According to r2SCAN+rVV10, TaWSSe$_{3}$ (space group P$\bar{3}$m1) has a density of states within about 0.4 eV of the Fermi energy of 0.322 states/eV per atom.
According to r²SCAN, neutral B$_\text{i}$ in CsCl-type CaPd (32-atom cell) has a density of states within about 0.4 eV of the Fermi energy of 0.380 states/eV per atom.